r2SCAN+D3 run on H2I2Lu2Se in Imm2 finished: theoretical band gap = 1.15 eV
r2SCAN, for the best-conducting or the mean polarisation run on NaLi2Cu2P2 in P63mc finished: photon energy at which the interband ε2 reaches 1 for the best-conducting or the mean polarization = 0.43 eV, lowest plasmon energy ħω_p (highest-conductivity or averaged polarization) = 1.83 eV
r²SCAN run on NiPSc in F-43m finished: theoretical minimum direct band gap = 1.42 eV
r²SCAN run on perovskite samarium orthochromite (remark: 4f moments left out) finished: magnetic moment per atom = 0.00 μB per atom
r2SCAN+rVV10 run on GeLaRu in P4/nmm finished: calculated density = 7.93 g/cm^3, E_compound − E_competing phases = -19 meV per atom, atomisation energy per atom = 5.74 eV per atom, DOS at EF = 0.79 per eV per atom
r2SCAN, at 300 K with vibrations run on BeO7Si2Sr2 in P-42_1m finished: equilibrium volume at 300 K (r2SCAN + phonons) = 12.66 Å3/atom
a learned potential, harmonic, on a structure that the potential relaxed and DFT didn't run on Cl2Hf2N in P-3m1 finished: minimum optical mode frequency at Γ from a machine-learning force field (MLFF, imaginary modes negative) = 117 1/cm, highest zone-centre mode wavenumber from an ML force field neglecting LO/TO splitting = 595 1/cm, lowest phonon frequency at cell-doubling wavevectors from a machine-learning potential (negative if imaginary) = 13 1/cm, frequency of the most unstable phonon mode with a machine-learned interatomic potential (negative, or 0 if all modes are stable) = 0 1/cm, upper limit of the phonon spectrum predicted by an ML potential = 595 1/cm, average phonon frequency from a machine-learning interatomic potential = 247 1/cm
r²SCAN run on nickel diantimonide in Pa-3 finished: planar-surface αs = 36 %, localized surface plasmon resonance quality factor −ε1/ε2 at 633 nm = 0.05, R(633 nm) = 66 %, visible light transmission (VLT) at 10 nm film thickness = 11 %, ΔR between polarizations at 633 nm = 0 points, imaginary part of the interband dielectric function averaged over 800–2500 nm = 44.8
r²SCAN run on Ba3NTl in Pnma finished: enthalpy of formation = -0.53 eV per atom
r²SCAN run on RhSi3Th in I4mm finished: theoretical band gap = 0.00 eV [lab value: band gap = 0 eV (tI10, a metal, no gap)]
r²SCAN run on K3Lu(BO3)2 in Pnma finished: magnetic moment per atom = 0.00 μB per atom
r²SCAN run on BeF12Na24Te7 in P-43m finished: magnetic moment per atom = 0.00 μB per atom
at 0 K, r2SCAN run on CsRbPb2F6 in R3 finished: largest linear electro-optic coefficient at constant strain = 9.70 pm/V, maximum clamped electro-optic figure of merit n³r = 43.2 pm/V, maximum clamped electro-optic figure of merit n³r/ε (ε along the field) = 3.40 pm/V
r2SCAN, for the best-conducting or the mean polarisation run on CsCl-type thorium monotelluride finished: lowest plasmon energy ħω_p (highest-conductivity or averaged polarization) = 15.67 eV
r²SCAN run on Be2Tc in P-62m finished: magnetic moment per atom = 0.00 μB per atom
r2SCAN with independent particles and HSE06's gap, where absorption reaches 1 per μm run on AgF5Si in I-4, gap: HSE06, wavelength: 589, thickness: 500 (remark: by direct transitions alone, 1.01 eV above the indirect gap) finished: E(α = 1 μm⁻¹) = 6.01 eV
HSE run on BaBiK in P6_3/mmc finished: V/N = 41.0 Å3/atom
r2SCAN+rVV10 run on GeRhSc in Pnma finished: calculated density = 7.40 g/cm^3, E_compound − E_competing phases = 5 meV per atom, atomisation energy per atom = 5.76 eV per atom, DOS at EF = 0.34 per eV per atom
r2SCAN+U run on Fe2GeO6Zn in R3 finished: calculated density = 5.73 g/cm^3, E_compound − E_competing phases = 29 meV per atom
r²SCAN run on SeTe2 in P3m1 finished: theoretical Kane parameter Ep for the transition across the lowest direct bandgap = 2.21 eV, theoretical absorption onset relative to the band gap = 0.09 eV
a calculation of the electrons' pair interaction (RPA screening on LDA's bands) run on CaP2Ru2 in I4/mmm finished: electron-electron repulsion parameter μ = 0.15
r2SCAN+rVV10 with independent particles and r2SCAN+rVV10's gap run on ordered In0.5Al0.5As in R3m finished: high-frequency dielectric constant ε∞ in the independent-particle approximation = 10.06, polarization anisotropy of the absorption onset = 0.27 eV
PBEsol, from the optical spectrum run on NiP8Ti in P-31c, wavelength: 633, thickness: 10 finished: ωp,intra = 3.11 eV
r²SCAN run on Sc2GeS in I41/amd finished: enthalpy of formation = -1.55 eV per atom
r²SCAN run on LaPdSb2 in P4/nmm finished: electron-phonon resistivity at 300 K = 104.6 micro-ohm cm
r²SCAN run on PdRhScTi in F-43m finished: calculated density = 7.75 g/cm^3, atomisation energy per atom = 5.32 eV per atom, DOS at EF = 1.027 per eV per atom
r²SCAN run on CsN2V in Fd-3m finished: theoretical band gap = 0.77 eV
Boltzmann equation in PET-MAD, on a structure that the potential relaxed and DFT didn't run on AcAgO3 in Pnma, temperature: 300 finished: mean LTC at 300 K (phonon Boltzmann equation, machine-learned force field) = 5.65 W m-1 K-1, κL along the highest-κL direction (BTE, MLIP, 300 K) = 8.44 W m-1 K-1, min. principal κL (300 K, BTE, MLIP) = 3.95 W m-1 K-1, ratio of maximum to minimum directional lattice thermal conductivity at 300 K from the Boltzmann transport equation with a machine learning interatomic potential = 2.14, directionally averaged lattice thermal conductivity κL of the isotopically pure crystal at 300 K from the phonon BTE with an ML potential = 5.66 W m-1 K-1, mode-averaged relative phonon linewidth ⟨Γ/ω⟩ (MLFF + BTE, 300 K) = 1.8 %
Boltzmann equation in r2SCAN run on uranyl dichloride in Pnma finished: BTE-calculated mean phonon thermal conductivity κph at 300 K using the r²SCAN functional = 1.46 W m-1 K-1
r²SCAN run on KNbO4Sr in P4/nmm finished: V/N = 14.9 Å3/atom
HSE run on LiNbO3-type zinc tin trioxide finished: theoretical band gap = 3.19 eV [lab value: band gap = 3.4 eV]
r²SCAN run on B1 sodium fluoride finished: calculated density = 2.88 g/cm^3, atomisation energy per atom = 3.93 eV per atom [lab value: density = 2.8 g/cm³ (villiaumite), cohesive energy = 181.8 kcal/mol]